DFT results

transition-state theory on r2SCAN+rVV10 gives Co(CO)3(NO) adsorbed on a full inhibitor layer of (dimethylamino)trimethylsilane (bound by SiMe3(NMe2) + H* → SiC3H9* + C2H7N; 2.8 per nm²), less one molecule per cell, on a-SiO$_{2}$ (4.1 OH/nm²) (1.45 nm² cell) (remark: not checked against measurements; one patch of a glass that a learned potential made; the slab has a lower form; with estimated vibrations) a k$_{B}$ T² d ln k$_{des}$/dT for molecular desorption at 250 °C of 0.50 eV, a log10(A$_{des}$ / s⁻¹) for molecular desorption at 250 °C of 16.8, a log10[k$_{des}$,mol (s⁻¹)] at 150 °C of 10.8, a log10[k$_{des}$,mol (s⁻¹)] at 250 °C of 12.0 and a log10[k$_{des}$,mol (s⁻¹)] at 350 °C of 12.7.
transition-state theory on r2SCAN+rVV10 gives tetrakis(dimethylamido)hafnium adsorbed on a full inhibitor layer of (tert-butyl)(dimethylamino)dimethylsilane (bound by SiMe2(tBu)(NMe2) → SiC8H20N* + ½ H2; 2.0 per nm²) on clean (110) surface of tungsten (1.48 nm² cell) (remark: not checked against measurements; with estimated vibrations) a k$_{B}$ T² d ln k$_{des}$/dT for molecular desorption at 250 °C of 0.63 eV, a log10(A$_{des}$ / s⁻¹) for molecular desorption at 250 °C of 19.1, a log10[k$_{des}$,mol (s⁻¹)] at 150 °C of 11.5 and a log10[k$_{des}$,mol (s⁻¹)] at 250 °C of 13.0.
transition-state theory on r2SCAN+rVV10 gives dicarbonyl(methylcyclopentadienyl)(nitrosyl)molybdenum adsorbed on a-WO$_{3}$ with 4.1 OH/nm² (W native oxide model) (1.46 nm² cell) (remark: not checked against measurements; one patch of a glass that a learned potential made) a k$_{B}$ T² d ln k$_{des}$/dT for molecular desorption at 250 °C of 0.76 eV, a log10(A$_{des}$ / s⁻¹) for molecular desorption at 250 °C of 18.0, a log10[k$_{des}$,mol (s⁻¹)] at 150 °C of 8.9, a log10[k$_{des}$,mol (s⁻¹)] at 250 °C of 10.6, a log10[k$_{des}$,mol (s⁻¹)] at 350 °C of 11.8 and a log10[k$_{des}$,mol (s⁻¹)] at 450 °C of 12.6.
transition-state theory on optB88-vdW//r2SCAN+rVV10 gives Hf(NO3)4 adsorbed on a full inhibitor layer of acetic acid (bound by AcOH + OH* → C2H3O2* + H2O; 6.7 per nm²) on a-HfO$_{2}$ (6.7 OH/nm²) (1.19 nm² cell) (remark: not checked against measurements; one patch of a glass that a learned potential made; with estimated vibrations) a k$_{B}$ T² d ln k$_{des}$/dT for molecular desorption at 250 °C of 1.68 eV, a log10[k$_{des}$,mol (s⁻¹)] at 150 °C of -0.2, a log10[k$_{des}$,mol (s⁻¹)] at 250 °C of 3.6 and a log10[k$_{des}$,mol (s⁻¹)] at 350 °C of 6.2.
transition-state theory on r2SCAN+rVV10 gives bis(ethylcyclopentadienyl)ruthenium adsorbed on a full inhibitor layer of aniline (bound by aniline → C6H6N* + ½ H2; 3.9 per nm²) on molybdenum (110) surface with an ordered (2×1) oxygen adlayer in three-fold hollows at half-monolayer coverage (1.82 nm² cell) (remark: not checked against measurements; with estimated vibrations) a k$_{B}$ T² d ln k$_{des}$/dT for molecular desorption at 250 °C of 0.59 eV, a log10(A$_{des}$ / s⁻¹) for molecular desorption at 250 °C of 18.2, a log10[k$_{des}$,mol (s⁻¹)] at 150 °C of 11.2 and a log10[k$_{des}$,mol (s⁻¹)] at 250 °C of 12.5.
transition-state theory on optB88-vdW//r2SCAN+rVV10 gives MoCl5 adsorbed on a full inhibitor layer of methanesulfonic acid (bound by MeSO3H → CH3SO3* + ½ H2; 5.6 per nm²) on bare TiN(100) surface (1.78 nm² cell) (remark: not checked against measurements; the adsorbed precursor is ionized, so this holds only at about one per cell; with estimated vibrations) a k$_{B}$ T² d ln k$_{des}$/dT for molecular desorption at 400 °C of 0.88 eV, a log10[k$_{des}$,mol (s⁻¹)] at 250 °C of 8.3, a log10[k$_{des}$,mol (s⁻¹)] at 400 °C of 10.2 and a log10[k$_{des}$,mol (s⁻¹)] at 550 °C of 11.4.
transition-state theory on rev-vdW-DF2//r2SCAN+rVV10 gives bis(ethylcyclopentadienyl)ruthenium adsorbed on bare cubic TaN(100), distorted (1.54 nm² cell) (remark: not checked against measurements; a structure isn't fully relaxed; its electronic state is in doubt; the ideal slab's distortion is peculiar to this cell) a k$_{B}$ T² d ln k$_{des}$/dT for molecular desorption at 250 °C of 0.82 eV, a log10[k$_{des}$,mol (s⁻¹)] at 150 °C of 7.7, a log10[k$_{des}$,mol (s⁻¹)] at 250 °C of 9.6, a log10[k$_{des}$,mol (s⁻¹)] at 350 °C of 10.9 and a log10[k$_{des}$,mol (s⁻¹)] at 450 °C of 11.8.
transition-state theory on HSE06-D3(BJ)//r2SCAN+rVV10 gives WCl5 adsorbed on a full inhibitor layer of bis(dimethylamino)dimethylsilane (bound by SiMe2(NMe2)2 + H* → SiC4H12N* + C2H7N; 1.8 per nm²) on amorphous Al2O3 with 7.2 OH per nm² (1.11 nm² cell) (remark: not checked against measurements; it binds more strongly between the inhibitors; one patch of a glass that a learned potential made; rates may be too high at low temperature; the slab has a lower form; with estimated vibrations) a k$_{B}$ T² d ln k$_{des}$/dT for molecular desorption at 400 °C of 1.05 eV, a log10[k$_{des}$,mol (s⁻¹)] at 250 °C of 8.5, a log10[k$_{des}$,mol (s⁻¹)] at 400 °C of 10.8 and a log10[k$_{des}$,mol (s⁻¹)] at 550 °C of 12.2.
transition-state theory on optB88-vdW//r2SCAN+rVV10 predicts that H2O adsorbed on a full inhibitor layer of chlorotrimethylsilane (bound by SiMe3Cl → SiC3H8Cl* + ½ H2; 2.5 per nm²) on bare Ru(0001) (1.57 nm² cell) (remark: r2SCAN+rVV10 missed its lab check on layers' densities and losses; includes a rearrangement of the surface; some of the layer's molecules broke further as it was packed) has a k$_{B}$ T² d ln k$_{des}$/dT for molecular desorption at 250 °C of 0.40 eV, a log10[k$_{des}$,mol (s⁻¹)] at 150 °C of 11.5, a log10[k$_{des}$,mol (s⁻¹)] at 250 °C of 12.4 and a log10[k$_{des}$,mol (s⁻¹)] at 350 °C of 13.0.
transition-state theory on optB88-vdW//r2SCAN+rVV10 gives H2O adsorbed on a full inhibitor layer of pyridine (bound by pyridine → C5H4N* + H*; 2.0 per nm²) on amorphous MoO3 with 4.1 OH per nm² (a model of molybdenum's native oxide) (1.46 nm² cell) (remark: r2SCAN+rVV10 missed its lab check on layers' densities and losses; a structure isn't fully relaxed; its electronic state is in doubt; one patch of a glass that a learned potential made) a k$_{B}$ T² d ln k$_{des}$/dT for molecular desorption at 250 °C of 0.41 eV, a log10[k$_{des}$,mol (s⁻¹)] at 150 °C of 10.8, a log10[k$_{des}$,mol (s⁻¹)] at 250 °C of 11.8, a log10[k$_{des}$,mol (s⁻¹)] at 350 °C of 12.4 and a log10[k$_{des}$,mol (s⁻¹)] at 450 °C of 12.8.
transition-state theory on r2SCAN+rVV10 gives H2 adsorbed on wurtzite CoO(0001) with 5.7 bridging OH per nm² (a model of cobalt's native oxide), carrying the product of O-H* + RuCpEt(CO)2 → O-RuEt(CO)2* + CpH (1.40 nm² cell) (remark: not checked against measurements) a k$_{B}$ T² d ln k$_{des}$/dT for molecular desorption at 250 °C of 0.03 eV, a log10(A$_{des}$ / s⁻¹) for molecular desorption at 250 °C of 13.1, a log10[k$_{des}$,mol (s⁻¹)] at 150 °C of 12.7, a log10[k$_{des}$,mol (s⁻¹)] at 250 °C of 12.8, a log10[k$_{des}$,mol (s⁻¹)] at 350 °C of 12.8 and a log10[k$_{des}$,mol (s⁻¹)] at 450 °C of 12.9.
transition-state theory on optB88-vdW//r2SCAN+rVV10 gives bis(ethylcyclopentadienyl)ruthenium adsorbed on a full inhibitor layer of phenol (bound by phenol → C6H5O* + H*; 1.7 per nm²) on a-Si$_{3}$N$_{4}$ slab terminated by NH$_{2}$ (4.3 nm⁻²) and NH (4.3 nm⁻²) (1.16 nm² cell) (remark: not checked against measurements; one patch of a glass that a learned potential made; the slab has a lower form; with estimated vibrations) a k$_{B}$ T² d ln k$_{des}$/dT for molecular desorption at 250 °C of 1.21 eV, a log10[k$_{des}$,mol (s⁻¹)] at 150 °C of 3.8, a log10[k$_{des}$,mol (s⁻¹)] at 250 °C of 6.6 and a log10[k$_{des}$,mol (s⁻¹)] at 350 °C of 8.5.
transition-state theory on optB88-vdW//r2SCAN+rVV10 predicts that bis(ethylcyclopentadienyl)ruthenium adsorbed on a full inhibitor layer of butanethiol (bound by BuSH + NH2* → C4H9S* + NH3; 3.4 per nm²), less one molecule per cell, on NH$_{2}$/H-terminated Si(100)-(2×1) (one of each per dimer, all NH$_{2}$ on the same side of the dimer row) (1.18 nm² cell) (remark: not checked against measurements; crowded by its periodic images; with estimated vibrations) has a k$_{B}$ T² d ln k$_{des}$/dT for molecular desorption at 250 °C of 1.34 eV, a log10[k$_{des}$,mol (s⁻¹)] at 150 °C of 2.3, a log10[k$_{des}$,mol (s⁻¹)] at 250 °C of 5.4 and a log10[k$_{des}$,mol (s⁻¹)] at 350 °C of 7.4.
transition-state theory on optB88-vdW//r2SCAN+rVV10 gives tetrakis(ethylmethylamido)hafnium adsorbed on clean (0001) surface of cobalt (1.47 nm² cell) (remark: not checked against measurements) a k$_{B}$ T² d ln k$_{des}$/dT for molecular desorption at 250 °C of 2.20 eV, a log10[k$_{des}$,mol (s⁻¹)] at 150 °C of -2.7, a log10[k$_{des}$,mol (s⁻¹)] at 250 °C of 2.4, a log10[k$_{des}$,mol (s⁻¹)] at 350 °C of 5.7 and a log10[k$_{des}$,mol (s⁻¹)] at 450 °C of 8.2.
transition-state theory on r2SCAN+rVV10 predicts that bis(ethylcyclopentadienyl)ruthenium adsorbed on unpassivated (010)-oriented NiSi (Pnma axes, with b the smallest lattice constant) (1.13 nm² cell) (remark: not checked against measurements; crowded by its periodic images; the adsorbed molecule has a nearly broken bond; the slab has a lower form) has a k$_{B}$ T² d ln k$_{des}$/dT for molecular desorption at 250 °C of 2.28 eV, a log10(A$_{des}$ / s⁻¹) for molecular desorption at 250 °C of 18.6, a log10[k$_{des}$,mol (s⁻¹)] at 150 °C of -8.6, a log10[k$_{des}$,mol (s⁻¹)] at 250 °C of -3.4, a log10[k$_{des}$,mol (s⁻¹)] at 350 °C of 0.1 and a log10[k$_{des}$,mol (s⁻¹)] at 450 °C of 2.6.
transition-state theory on optB88-vdW//r2SCAN+rVV10 gives MoCl5 adsorbed on a full inhibitor layer of aniline (bound by aniline + OH* → C6H6N* + H2O; 3.8 per nm²) on disordered RuO$_{2}$/Ru(0001) with 3.8 OH nm⁻², a stand-in for ruthenium's native oxide (1.57 nm² cell) (remark: not checked against measurements; its electronic state is in doubt; one patch of a glass that a learned potential made; the adsorbed precursor is ionized, so this holds only at about one per cell; with estimated vibrations) a k$_{B}$ T² d ln k$_{des}$/dT for molecular desorption at 400 °C of 0.97 eV, a log10[k$_{des}$,mol (s⁻¹)] at 250 °C of 7.4, a log10[k$_{des}$,mol (s⁻¹)] at 400 °C of 9.6 and a log10[k$_{des}$,mol (s⁻¹)] at 550 °C of 10.9.